At the r2SCAN meta-GGA level, orthorhombic BePdI4 (#72) shows a total magnetic moment per atom of 0.00 μB/atom.